According to r2SCAN, SrCaPbTiO6 [I-4] (remark: doubtful: it includes the strain energy of another functional's geometry) has an enthalpy of mixing ΔH_mix from the I4/m end members Sr2PbTiO6 and Ca2PbTiO6 of 0.410 meV atom⁻¹.